Computed values

Crystal  Symmetry  System  Theory  Work function [eV]
Nb₅In₂  C2/m, monoclinic  (001) facet, 14.7 Å film  HISS  3.80